Formula, Symmetry, Case, Theory, Remark, Result
monoclinic HfO2, P21/c, "Ca on Hf's site next to W on Hf's site, charge +1, spin 1/2, about C1 symmetry, nucleus: Ca with 7 O at 2.22 to 2.43 Å, part of the defect, 2.27 Å from the atom with the most spin", PBEsol on HSE06 geometries, this charge is never the stable one; the isotropic part lacks core polarization, isotropic ⁴³Ca hyperfine coupling a 0.42 MHz; axial ⁴³Ca hyperfine coupling b (A∥ = a + 2b) -0.50 MHz
2H-tungsten disulfide, -, "chlorine–hydrogen defect pair (Cl_S–H_i), 2H polytype, at the measured lattice, charge -1, Cs symmetry, local vibrational mode: the highest of 5, mainly a stretch of W-H", RPBE, -, harmonic wavenumber 1370 cm-1
aqueous [Ge(C6H4NO2)(OH)5]²⁻ ion, -, "octahedral, singlet, ligand bound by 1 carboxyl O; ligand, in any protonation state: picolinate", B3LYP-D4/C-PCM with no outer waters, -, bond length from Ge to the ligand's carboxyl O 2.295 Å; shortest bond length from Ge to hydroxide 1.869 Å; longest bond length from Ge to hydroxide 1.896 Å
zinc-blende SiGe, -, "substitutional selenium impurity at the silicon site (Se_Si), an ordered alloy, charge +1, spin 1/2, about Td symmetry, nucleus: Se with 4 Ge at 2.59 to 2.60 Å, part of the defect, 2.59 Å from the atom with the most spin", r2SCAN on HSE06 geometries, -, net spin on the atom (in its Voronoi cell) 0.025 electrons
(100)-oriented silicon with 13.5 × 10¹⁴ fluorine atoms/cm² added to its bare p(2×2) asymmetric-dimer surface, -, "one impact of a neutral 50 eV Ar atom, incident at 30° from the normal, on a line that passes 1.53 Å from F 1.0 Å above the top and 1.74 Å from F 0.9 Å above the top, slab at 0 K, at the moment of the greatest force on the projectile", r2SCAN molecular dynamics, "one trajectory, not a mean", "force on the projectile 41.7 eV/Å; distance from the projectile to the nearest Si atom 1.51 Å; depth of the projectile (below the host's highest atom, negative above it) -0.20 Å; kinetic energy of the projectile 11.30 eV"
Al5W intermetallic, "P6322, hexagonal", "oxygen–vacancy defect pair (O_i–V_Al), vacancy on the 2b Al site, in a hole beside the vacant site", RPBE, not checked against measurements, "formation energy relative to that of O's most stable site (extreme Al-rich limit, where a native defect costs no energy) 1.50 eV; formation energy relative to that of O's most stable site (extreme W-rich limit, where a native defect costs no energy) 1.02 eV; formation energy relative to that of O's most stable site (chemical potentials midway between their two extremes) 1.26 eV"
breakdown of Rh(CH2CHCH2)(CO) already adsorbed on rhodium (100) into Rh(CO)* and CH2CHCH2*, -, -, RPBE//rev-vdW-DF2, this method puts whole depositions too far uphill, reaction energy (each species adsorbed separately) 0.01 eV
8-cation-layer free-standing (100) slab of NaCl-type AlN (Fm-3m), -, "double-sided adsorption, 2 HF per side per (2×2) cell of 32 Å²", r2SCAN+rVV10, the same calculation in HSE06 missed its lab check; it may have no barrier to the lower form; sensitive to the arrangement of H; only metastable; the k-mesh can miss a band edge, "ionisation energy (from the bulk band edge, mean of both faces) 7.85 eV"
4H-SiC, P63mc, "Mg on Si's site next to Si on C's site, on the quasi-cubic site of C and the quasi-cubic site of Si, net spin 1 μB at charge +3 and 2 μB at charge +2", HISS, it has rearranged away from the named sites; one charge is never the lowest (negative U); such values missed their lab check, vertical emission energy if radiative (electron capture at charge +3) 1.40 eV; vertical photoionization energy (electron release from charge +2) 2.74 eV; vertical emission energy if radiative (hole capture at charge +2) 0.94 eV; vertical photoionization energy (hole release from charge +3) 2.29 eV
titanium disilicide (TiSi2), "Cmcm, orthorhombic", "diffusion of interstitial iridium, a < c < b", RPBE on r2SCAN geometries, not checked against measurements, migration barrier (within the (010) plane) 3.07 eV; upper bound on the migration barrier (in all three dimensions) 4.09 eV; solution energy at the highest saddle (against bulk Ir) 3.63 eV
amorphous In-Ga-Zn oxide (In:Ga:Zn = 2:3:1), -, "In atom (bonded to 6 O at 2.14 to 2.23 Å), defect-free, quenched sample 6", HSE06 on r2SCAN geometries, "such values missed their lab check, which had only other elements; a learned potential made the glass", quadrupole coupling C_Q of ¹¹⁵In -163 MHz
gaseous FeI(CO), -, name: carbonyliodoiron, binary-encounter-Bethe (BEB) theory on Hartree-Fock orbitals with an ωB97M-V threshold, not checked against measurements, "electron-impact ionization rate coefficient (Maxwellian electrons, kT = 2 eV) 5.5e-16 m³/s"
bare β-Si3N4(10-10), -, "reacted aniline (split into C6H6N (on Si) and H (on N)), coverage 0.76 per nm²", r2SCAN on r2SCAN+rVV10 geometries, other products may be lower, shift of the vacuum level by the adsorbate (relative to the adsorbate-free surface) -1.34 eV
Si3Ge (P-4m2) with a substitutional Tl concentration of 7.5×10²⁰/cm³ (2.08% of Si lattice sites), -, "chemically ordered alloy, supercell of neutral dopants, mm2 dopant site with 2 Si and 2 Ge nearest neighbors, lattice constants from undoped r2SCAN, SOC not included", HSE06 on r2SCAN geometries, "not checked against measurements; another form is close in energy, and other methods may prefer it; the band is ill-defined at some k-points; the mass is rough, as the band is strongly mixed", "band velocity relative to the undoped band's (corrected for the array's band folding, at the Fermi surface) 0.97"
lone W adatom on an Zr-doped W(110) surface (1/4 of top-layer sites substituted), -, -, RPBE, the same calculation in r2SCAN+rVV10 missed its lab check on metal adatoms; the added element's arrangement is assumed, adsorption energy from the free atom (negative if bound) -6.452 eV
an adlayer of atomic H on Al-terminated D023-ZrAl3(110), -, 1.47 nm² cell, rev-vdW-DF2, lies above a mixture of thinner and denser layers in rev-vdW-DF2, work function (10.2 per nm²) 4.68 eV; mean Bader charge per adsorbate (10.2 per nm²) -0.77 e; work function (14.3 per nm²) 4.84 eV; mean Bader charge per adsorbate (14.3 per nm²) -0.76 e; work function (16.3 per nm²) 4.98 eV; mean Bader charge per adsorbate (16.3 per nm²) -0.76 e
InGaZnO4 (amorphous), -, "O atom (bonded to 2 In and 1 Zn; 3.57 Å from the defect) at interstitial H (charge +1; as a hydroxyl; nearest metals In at 2.5 Å, Zn at 2.5 Å, Zn at 2.5 Å, Ga at 2.8 Å and Zn at 3.1 Å)", DFT-r2SCAN, such values missed their lab check; a learned potential made the glass, quadrupole coupling C_Q of ¹⁷O 4.60 MHz; field-gradient asymmetry η 0.56
2H-MoS2, P63/mmc, "Ta on Mo's site next to interstitial H, 2H polytype, at the measured lattice, charge 0, C2v symmetry, atom: the defect's H, with 2 Mo and 1 Ta as neighbours", DFT-r2SCAN, -, "on-site force constant (stiffest axis, with all other atoms held) 9.01 eV/Å²; on-site force constant (middle axis, with all other atoms held) 8.64 eV/Å²; on-site force constant (softest axis, with all other atoms held) 1.85 eV/Å²; harmonic zero-point energy with H less that with D 69 meV"
gaseous Zn(NMe2), -, name: (dimethylamido)zinc, binary-encounter-Bethe (BEB) theory on G0W0 levels//ωB97X-D3(BJ), this method missed its lab check, peak total electron-impact ionization cross section 12.0 Å²
reaction Ir(hfac)(CO)2(g) + 15/4 O2(g) → Ir(s) + 3 CF2O(g) + 4 CO2(g) + 1/2 H2O(g), -, hfac: hexafluoroacetylacetonate, CCSD(T) with measured sublimation enthalpies, -, reaction enthalpy at 298 K -16.57 eV
In transport along the coincidence interface of Cu(111) with Ru(0001), -, "coincidence lattice with 13:12 surface cells, θ = 16.1°, ε(Ru) = -2.7%, -2.7%", DFT-r2SCAN, this method missed its lab check; an idealized interface, energy of the substitutional In above the most stable state of In there 0.00 eV; energy of the pair of substitutional In and a vacancy on Cu sites above the most stable state of In there 0.54 eV
"zinc-blende ZnS(110) with 1 ML of H2S (one per surface Zn), one-third dissociated into SH and H", -, "band of the less bonded S-H stretch of hydrogen-bonded SH2 bonded to Zn (the lower in wavenumber of 2 such; one mode per cell) at the reacting site after the step S-H* + SiMe3(NMe2) → S-SiMe3* + HNMe2, 1.2 nm² per periodic cell", DFT-PBEsol, the product may have lower forms, harmonic wavenumber 2285 cm-1
"splitting of surface-bound HCl into surface-bound Cl and H on (112)-oriented, Si-terminated tetragonal WSi2 predosed with fluorine to a surface density of 12.1 atoms/nm²", -, slab cell with a surface area of 1.24 nm², RPBE//rev-vdW-DF2, "not checked against measurements; the surface itself rearranges; the layer rearranges into a higher form than its reference, and a lower one may exist; the layer has a lower arrangement that the search missed; the search may have missed a lower arrangement of the layer; may include a further rebuilding of the surface", reaction energy (each species adsorbed separately) -0.57 eV
PtAl intermetallic, "P213, cubic", "free-standing (100) slab, 1.22 nm thick,, 10 atomic planes, top and bottom both Al/Pt-terminated, each 0.92 Å from the next Al/Pt layer inward as cut, ordered overlayer of 4.2 N adatoms per nm² on the upper surface", RPBE on rescaled r2SCAN geometries, this method missed its lab check on elements' work functions, work function (mean of the top and bottom faces) 4.76 eV
pristine aluminum (111) substrate, -, "Si atom (in SiH3; bonded to 3 H, and to Al of the surface) of the adsorbed product of the step SiH3(NiPr2) → SiH3* + NiPr2*, areal coverage of 0.91 per square nanometer", RPBE ΔSCF on r2SCAN+rVV10 geometries, "its lab check passed, but had no case like this; the product may have lower forms", "core-level Si 2p3/2 binding energy (from the Fermi level, calibrated to one measured line) 99.44 eV"
"near-interface Si vacancy, HfO2/SiO2 on (110) Si", -, "4.4 Å into the Si from interface 4, the lower (110) face of Si against SiO2, at a site bonded to 4 Si", DFT-HSE06, one site in one model; a nearby site is lower; a lower state of another sort isn't counted; a broken-symmetry spin state; this method missed its lab check, transition level above valence band of Si (0/-1) 0.71 eV; transition level below conduction band of Si (0/-1) 0.42 eV; transition level above valence band of amorphous HfO2 (0/-1) 3.28 eV; transition level below conduction band of amorphous HfO2 (0/-1) 2.27 eV; transition level above valence band of amorphous SiO2 (0/-1) 4.29 eV; transition level below conduction band of amorphous SiO2 (0/-1) 3.18 eV
gaseous SbMe2(NEtMe), -, name: (ethylmethylamido)dimethylantimony, CCSD(T)//ωB97X-D3(BJ), not checked against measurements, vertical ionization energy 7.84 eV; adiabatic ionization energy 7.24 eV
zinc-blende boron nitride, -, substitutional potassium impurity at the boron site (K_B), DFT-HSE06, not converged with the cell's size; the host's gap may be too narrow, transition level above valence band (+2/+1) 0.84 eV; transition level below conduction band (+2/+1) 4.95 eV; transition level above valence band (+1/0) 1.68 eV; transition level below conduction band (+1/0) 4.11 eV; transition level above valence band (0/-1) 2.10 eV; transition level below conduction band (0/-1) 3.69 eV
antipolar orthorhombic (Pbca) Hf0.5Zr0.5O2 with N on 3.12% of the anion sites and F on 3.12% of the anion sites, -, "fully relaxed, single Hf16Zr16O60N2F2 SQS", r2SCAN+rVV10, -, mean Bader charge of Hf 2.72 e; mean Bader charge of Zr 2.68 e; mean Bader charge of O -1.36 e; mean Bader charge of N -1.70 e; mean Bader charge of F -0.82 e
amorphous oxide with a metal composition of In:Ga:Zn = 2:1:2, -, "O atom (bonded to 1 In and 2 Ga at 1.89 to 2.17 Å), non-defective cell, melt-quench realization 6", HSE06 on r2SCAN geometries, such values missed their lab check; a learned potential made the glass, quadrupole coupling C_Q of ¹⁷O 4.00 MHz
"SiO2(101) (α-cristobalite, 4.9 single silanols/nm²)", -, "reaction O-H* + Ti(C5Me5)(OMe)3 → O-Ti(OMe)3* + C5Me5H (first ligand exchange), A_cell = 1.63 nm²", r2SCAN+rVV10, not checked against measurements, "adsorption energy before reaction (negative if bound) -1.34 eV; reaction energy (from the separated reactants to the separated products) -0.66 eV; reaction energy (from the separated reactants to the separated products, at the best site found) -0.77 eV; reaction energy (from the separated reactants to the adsorbed products, before desorption) -0.83 eV; desorption energy of the gaseous product 0.18 eV"
V at the coincidence boundary between Mo (001) and TiN (001), -, "A = 0.79 nm² per solute, coincidence lattice of 8:9 surface meshes, azimuthal rotation 45°, TiN strained by -0.7% and -0.7%", DFT-r2SCAN, "this method missed its lab check; an idealized interface, with no sites tried inside the TiN", Rice-Wang change in the work of separation per solute atom (negative if embrittling) (solute on the TiN fracture surface) 3.41 eV; change in the work of separation per area (solute on the TiN fracture surface) 0.69 J/m²